Task: estimate the PBEsol result for In4Al4As3PBi4 (Imm2).
Answer: P–neighbour distance averaged over the 4 closest atoms 2.533 Å